Task: estimate the PET-MAD, on structures that it relaxed and DFT didn't result for a (111̄)-oriented La₂Rh₂Ga surface (#15) (remark: on (11−1), nearest to Rh).
Answer: energy of N2's fragments side by side by a learned potential, which relaxed the structures -1.81 eV

Q: What does PET-MAD, on structures that it relaxed and DFT didn't give for a (112̄1)-oriented La₃PdAg₂In₃ surface (#189) (remark: on the LaAg side of (11−21), nearest to La)?
A: The energy of N2's fragments side by side by a learned potential, which relaxed the structures is -1.39 eV.